Calculated properties

crystal; space group; theory; E_f [eV atom⁻¹]
cubic AgTaF6; Fm-3m; DFT (PBE); -2.75